Calculated properties

## Au3Ag4In5 (P3m1, no. 156)
r²SCAN+rVV10 results
remark: doubtful: it includes the strain energy of another functional's geometry
energy of formation: 0.03 eV per atom

## α-CsCl (Pm-3m), -1% biaxial strain in the (111) plane
PBE0@PBE results
calculated smallest direct gap: 7.404 eV
experiment: unstrained CsCl (Pm-3m): band gap = 8.1 eV